DFT results

[r²SCAN+rVV10] TiN(111)/t-Hf0.5Zr0.5O2(100)/TiN(111) capacitor (P42/nmc film, N-terminated electrodes) under short-circuit boundary conditions, 8 cation planes thick, ordered alloy, clamped to the polar phase's lattice, pseudocubic indices, fourfold axis in the plane along the polar phase's long axis, rock-salt TiN strained to fit the film, abrupt single-domain model, planes counted from an interface, mean of both sides (remark: not checked against measurements; the film didn't stay uniform, so its phase and any polarization are only the starting ones; an electrode reconstructed): plane-resolved DOS at E = EF in cation plane no. 1 = 0.0094 per eV per cation, plane-resolved DOS at E = EF in cation plane no. 2 = 6.4e-05 per eV per cation, plane-resolved DOS at E = EF in cation plane no. 3 = 4.4e-06 per eV per cation, plane-resolved DOS at E = EF in cation plane no. 4 = 4e-07 per eV per cation
[r²SCAN+rVV10] ferroelectric Pca2_1 Hf0.5Zr0.5O2(111) film sandwiched between Ru(0001) electrodes under short-circuit conditions, 6 cation planes thick, ordered alloy, hcp Ru strained to fit the film, abrupt single-domain model, polarization counted from cubic fluorite, with In in place of all the outermost cations and 1/2 O removed for each outermost cation at its top interface, polarized away from the top interface, planes counted from the interface that the polarization points away from (remark: not checked against measurements): plane-resolved DOS at E = EF in cation plane no. 1 = 0.069 per eV per cation, plane-resolved DOS at E = EF in cation plane no. 2 = 0.0040 per eV per cation, plane-resolved DOS at E = EF in cation plane no. 3 = 0.00022 per eV per cation, plane-resolved DOS at E = EF in cation plane no. 4 = 0.00029 per eV per cation, plane-resolved DOS at E = EF in cation plane no. 5 = 0.0054 per eV per cation, plane-resolved DOS at E = EF in cation plane no. 6 = 0.11 per eV per cation
[r²SCAN+rVV10] a shorted capacitor of polar (Pca21) HfO2 (001) between Mo(110) electrodes, 8 cation planes thick, bcc Mo strained to fit the film, abrupt single-domain model, polarization counted from cubic fluorite, with 1/2 O removed for each outermost cation at its top interface, polarized away from the top interface, planes counted from the interface that the polarization points away from (remark: not checked against measurements): plane-resolved DOS at E = EF in cation plane no. 1 = 0.18 per eV per cation, plane-resolved DOS at E = EF in cation plane no. 2 = 0.0094 per eV per cation, plane-resolved DOS at E = EF in cation plane no. 3 = 0.00054 per eV per cation, plane-resolved DOS at E = EF in cation plane no. 4 = 3.7e-05 per eV per cation, plane-resolved DOS at E = EF in cation plane no. 5 = 4.8e-05 per eV per cation, plane-resolved DOS at E = EF in cation plane no. 6 = 0.00066 per eV per cation
[r²SCAN+rVV10] a shorted capacitor of polar (Pca21) ZrO2 (001) between Mo(110) electrodes, 8 cation planes thick, bcc Mo strained to fit the film, abrupt single-domain model, polarization counted from cubic fluorite, with 1/2 N added for each outermost cation at its top interface, polarized away from the top interface, planes counted from the interface that the polarization points away from (remark: not checked against measurements): plane-resolved DOS at E = EF in cation plane no. 1 = 0.061 per eV per cation, plane-resolved DOS at E = EF in cation plane no. 2 = 0.0040 per eV per cation, plane-resolved DOS at E = EF in cation plane no. 3 = 0.00023 per eV per cation, plane-resolved DOS at E = EF in cation plane no. 4 = 1.9e-05 per eV per cation, plane-resolved DOS at E = EF in cation plane no. 5 = 4.8e-05 per eV per cation, plane-resolved DOS at E = EF in cation plane no. 6 = 0.00068 per eV per cation
[r²SCAN+rVV10] short-circuited TiN(111)/wz-Al0.67Sc0.33N(0001)/TiN(111) heterostructure with each electrode terminated by its Ti plane, 8 cation planes thick, ordered alloy with zigzag chains of the rarer cation, rock-salt TiN strained to fit the film, abrupt single-domain model, with 1 N removed and 1 O added for each outermost cation at its top interface, polarized away from the top interface, planes counted from the interface that the polarization points away from (remark: not checked against measurements; the electrode is strained by up to 5.6%): plane-resolved DOS at E = EF in cation plane no. 1 = 0.082 per eV per cation, plane-resolved DOS at E = EF in cation plane no. 2 = 0.0055 per eV per cation, plane-resolved DOS at E = EF in cation plane no. 3 = 0.00087 per eV per cation, plane-resolved DOS at E = EF in cation plane no. 4 = 0.00013 per eV per cation, plane-resolved DOS at E = EF in cation plane no. 5 = 0.00021 per eV per cation, plane-resolved DOS at E = EF in cation plane no. 6 = 0.00090 per eV per cation
[r²SCAN+rVV10] parallel-plate capacitor of wurtzite-type Al0.67Sc0.33N(0001) with both Mo(110) plates grounded, 8 cation planes thick, ordered alloy with zigzag chains of the rarer cation, bcc Mo strained to fit the film, abrupt single-domain model, polarized from bottom to top, with one N vacancy in the layer of cation plane 5 from the bottom, one per 83 Å², neutral cell, planes counted from the interface that the polarization points away from (remark: not checked against measurements): plane-resolved DOS at E = EF in cation plane no. 1 = 0.045 per eV per cation, plane-resolved DOS at E = EF in cation plane no. 2 = 0.0064 per eV per cation, plane-resolved DOS at E = EF in cation plane no. 3 = 0.00097 per eV per cation, plane-resolved DOS at E = EF in cation plane no. 4 = 0.00029 per eV per cation, plane-resolved DOS at E = EF in cation plane no. 5 = 0.00036 per eV per cation, plane-resolved DOS at E = EF in cation plane no. 6 = 0.0014 per eV per cation
[r²SCAN+rVV10] (001)-oriented polar orthorhombic Hf0.5Zr0.5O2 (space group Pca2_1) between short-circuited oxygen-terminated RuO2(100) electrodes, 8 cation planes thick, ordered alloy, rutile RuO2 strained to fit the film, abrupt single-domain model, polarization counted from cubic fluorite, with 1/2 O added for each outermost cation at its top interface, polarized away from the top interface, planes counted from the interface that the polarization points away from (remark: not checked against measurements; the film became distorted at an interface): plane-resolved DOS at E = EF in cation plane no. 1 = 0.055 per eV per cation, plane-resolved DOS at E = EF in cation plane no. 2 = 0.0037 per eV per cation, plane-resolved DOS at E = EF in cation plane no. 3 = 0.00047 per eV per cation, plane-resolved DOS at E = EF in cation plane no. 4 = 4.4e-05 per eV per cation, plane-resolved DOS at E = EF in cation plane no. 5 = 2e-05 per eV per cation, plane-resolved DOS at E = EF in cation plane no. 6 = 0.00017 per eV per cation
[r²SCAN+rVV10] parallel-plate capacitor of wurtzite-type Ga0.67Sc0.33N(0001) with both Au(111) plates grounded, 8 cation layers, cation-ordered alloy with the minority species in zigzag chains, face-centered cubic Au strained into lattice match with the film, sharp-interface monodomain model, layers indexed from the interface at the tail of P (remark: not checked against measurements): plane-resolved DOS at E = EF in cation plane no. 1 = 0.014 per eV per cation, plane-resolved DOS at E = EF in cation plane no. 2 = 0.0033 per eV per cation, plane-resolved DOS at E = EF in cation plane no. 3 = 0.00037 per eV per cation, plane-resolved DOS at E = EF in cation plane no. 4 = 5.7e-05 per eV per cation, plane-resolved DOS at E = EF in cation plane no. 5 = 9.2e-05 per eV per cation, plane-resolved DOS at E = EF in cation plane no. 6 = 0.00054 per eV per cation
[r²SCAN+rVV10] short-circuited WSi2(110)/wurtzite Al0.86B0.14N(0001)/WSi2(110) capacitor, 8 cation planes thick, ordered alloy with zigzag chains of the rarer cation, tetragonal WSi2 strained to fit the film, single domain, planes counted from the interface that the polarization points away from (remark: not checked against measurements; an interface reacted): plane-resolved DOS at E = EF in cation plane no. 1 = 0.0088 per eV per cation, plane-resolved DOS at E = EF in cation plane no. 2 = 0.00098 per eV per cation, plane-resolved DOS at E = EF in cation plane no. 3 = 9.1e-05 per eV per cation, plane-resolved DOS at E = EF in cation plane no. 4 = 1.2e-05 per eV per cation, plane-resolved DOS at E = EF in cation plane no. 5 = 3.1e-05 per eV per cation, plane-resolved DOS at E = EF in cation plane no. 6 = 0.00038 per eV per cation
[r²SCAN+rVV10] ferroelectric Pca2_1 ZrO2(111) film sandwiched between Ru(0001) electrodes under short-circuit conditions, 6 cation planes thick, hcp Ru strained to fit the film, abrupt single-domain model, polarization counted from cubic fluorite, with 1/2 N added for each outermost cation at its top interface, polarized toward the top interface, planes counted from the interface that the polarization points away from (remark: not checked against measurements): plane-resolved DOS at E = EF in cation plane no. 1 = 0.081 per eV per cation, plane-resolved DOS at E = EF in cation plane no. 2 = 0.0044 per eV per cation, plane-resolved DOS at E = EF in cation plane no. 3 = 0.00023 per eV per cation, plane-resolved DOS at E = EF in cation plane no. 4 = 0.00017 per eV per cation, plane-resolved DOS at E = EF in cation plane no. 5 = 0.0031 per eV per cation, plane-resolved DOS at E = EF in cation plane no. 6 = 0.061 per eV per cation
[r²SCAN+rVV10] a shorted capacitor of polar (Pca21) Hf0.5Zr0.5O2 (001) between Rh(110) electrodes, 8 cation planes thick, ordered alloy, fcc Rh strained to fit the film, abrupt single-domain model, polarization counted from cubic fluorite, polarized from bottom to top, with one O moved from the film's outermost layer into the electrode at the bottom interface, one per 79 Å², neutral cell, planes counted from the interface that the polarization points away from (remark: not checked against measurements; an electrode reconstructed; the defect may be spread over several sites): plane-resolved DOS at E = EF in cation plane no. 1 = 0.056 per eV per cation, plane-resolved DOS at E = EF in cation plane no. 2 = 0.0040 per eV per cation, plane-resolved DOS at E = EF in cation plane no. 3 = 0.00021 per eV per cation
[r²SCAN+rVV10] Pca2_1 Hf0.5Zr0.5O2(111) ferroelectric capacitor with Pt(111) electrodes under short-circuit boundary conditions, 6 cation planes thick, ordered alloy, fcc Pt strained to fit the film, abrupt single-domain model, polarization counted from cubic fluorite, with 1/2 O removed and 1/2 N added for each outermost cation at its top interface, polarized away from the top interface, planes counted from the interface that the polarization points away from (remark: not checked against measurements): plane-resolved DOS at E = EF in cation plane no. 1 = 0.040 per eV per cation, plane-resolved DOS at E = EF in cation plane no. 2 = 0.0017 per eV per cation, plane-resolved DOS at E = EF in cation plane no. 3 = 9.9e-05 per eV per cation, plane-resolved DOS at E = EF in cation plane no. 4 = 0.00014 per eV per cation, plane-resolved DOS at E = EF in cation plane no. 5 = 0.0025 per eV per cation, plane-resolved DOS at E = EF in cation plane no. 6 = 0.032 per eV per cation